Calculations on Ca3CdZnAs2S2 in P21/m with r²SCAN+rVV10 yield a ρ of 4.18 g/cm3, a decomposition energy (negative if stable) of 27 meV/atom and an E_coh per atom of 3.94 eV/atom. Calculations on CoBaSi in P4/nmm, No. 129 with r2SCAN meta-GGA yield a highest magnetic moment on any atom of 0.05 Bohr magnetons, a saturation magnetization of 0.05 T and an absolute value of the spin polarization at E_F of 44 %. Calculations on a silver interstitial defect (Ag_i) in SnCd30Se21S11 in Cm, No. 8 with r²SCAN+rVV10 yield a partial atomic volume of a single added Ag atom of 31.1 Å³. With r2SCAN meta-GGA, we obtain for Sn3Zr9C8(0001) surface in R-3m, No. 166 a surface formation energy of 0.93 J m-2. With r2SCAN meta-GGA, we obtain for Y2Se3 in Immm, No. 71 a net magnetization of 0.00 Bohr magnetons per atom. Calculations on Sn4Se3S in Pm, No. 6 with r²SCAN+rVV10 yield a modulus of rigidity of 20 GPa and a modulus of elasticity of 50 GPa. With r2SCAN meta-GGA, we obtain for Os3Sn4O14 in Pmn21, No. 31 an enthalpy of formation of -1.50 eV/atom. With r2SCAN meta-GGA, we obtain for Pt6Ir2WNb3 in Amm2, No. 38 an enthalpy of formation of -0.62 eV/atom. Calculations on Y2MnRh5B2 in P4/mbm with r2SCAN meta-GGA yield an enthalpy of formation of -0.78 eV/atom. With r2SCAN meta-GGA, we obtain for La4HfIr3O14 in R-3m a highest magnetic moment on any atom of 0.44 Bohr magnetons, a saturation magnetization of 0.00 T, an absolute value of the spin polarization at E_F of 0.00 % and an energy change from FM to the most stable non-FM ordering of -6 meV per magnetic atom. With r2SCAN meta-GGA, we obtain for Bi12HfO20 in P1 a bulk modulus B of 39 GPa. Calculations on InBH4(110) surface in P42/nmc, No. 137 with r2SCAN meta-GGA (remark: perhaps lowered by a distortion) yield a surface formation energy of 0.04 J m-2. Calculations on Ir6ZnAl5 in P-3m1 with r2SCAN meta-GGA yield a V/N of 13.4 Å³/atom. Calculations on cotunnite-type BaI2 with HSE06 hybrid DFT yield a computed band-gap energy of 4.41 eV. With r2SCAN meta-GGA, we obtain for Sc4KS6(001) surface in P2/m, No. 10 a work function φ of 1.19 eV. Calculations on TaCu2AgTe4 in P-42m, No. 111 with r²SCAN+rVV10 yield a bulk modulus B of 32 GPa. With HSE06 hybrid DFT, we obtain for SnTi3O8 in Immm, No. 71 a computed E_g (direct) of 3.44 eV, a computed E_g (with SOC) of 3.44 eV, a ρ of 5.03 g/cm3 and a decomposition energy (negative if stable) of 50 meV/atom. With HSE06 hybrid DFT, we obtain for CaLuYO4 in Pnma a computed E_g (direct) of 5.07 eV and a computed E_g (with SOC) of 5.04 eV. Calculations on Ti7ScN8 in Fm-3m, No. 225 with r2SCAN meta-GGA yield an enthalpy of formation of -1.97 eV/atom. With r2SCAN meta-GGA, we obtain for AlInO3 in R3m, No. 160 a V/N of 10.9 Å³/atom. With r2SCAN meta-GGA, we obtain for Yb6Nb13C18 in R-3m a ρ of 8.92 g/cm3, a decomposition energy (negative if stable) of 23 meV/atom, an E_coh per atom of 6.84 eV/atom and a DOS(E_F) of 0.51 per eV per atom. With r2SCAN meta-GGA, we obtain for Ta3CoSe6 in P6322, No. 182 a highest magnetic moment on any atom of 2.10 Bohr magnetons, a saturation magnetization of 0.00 T, an absolute value of the spin polarization at E_F of 0.00 % and an energy change from FM to the most stable non-FM ordering of -10 meV per magnetic atom. Calculations on ZrSc2Ge3(103) surface in Cmcm, No. 63 with r2SCAN meta-GGA yield a surface formation energy of 1.17 J m-2. With r²SCAN+rVV10, we obtain for BeZn3Se4(102) surface in I-42m, No. 121 a surface formation energy of 0.58 J m-2. Calculations on Nb2Ta6PS in P4mm, No. 99 with r2SCAN meta-GGA yield a net magnetization of 0.00 Bohr magnetons per atom. With HSE06 hybrid DFT, we obtain for ThAg2F6 in P-62m, No. 189 a computed band-gap energy of 4.53 eV. Calculations on Zr12Li3O8N8 in R-3m, No. 166 with r2SCAN meta-GGA yield a ρ of 6.11 g/cm3, a decomposition energy (negative if stable) of 92 meV/atom, an E_coh per atom of 6.74 eV/atom and a DOS(E_F) of 0.32 per eV per atom. With r2SCAN meta-GGA, we obtain for AcAsS(101) surface in C2/m, No. 12 a surface formation energy of 0.60 J m-2. Calculations on WTi7AgLu15O40 in P1, No. 1 with r²SCANh yield a ρ of 7.20 g/cm3. Calculations on La2LuGa4AlO12 in Ibca with r2SCAN meta-GGA yield a net magnetization of 0.00 Bohr magnetons per atom. With r²SCAN+rVV10, we obtain for Cd5Mg2Sb2Te4(110) surface in C2/c, No. 15 (remark: perhaps lowered by a distortion) a surface formation energy of 0.46 J m-2. With r²SCAN+rVV10, we obtain for LuYO2(O2) in P21/m a net magnetization of 0.00 Bohr magnetons per atom.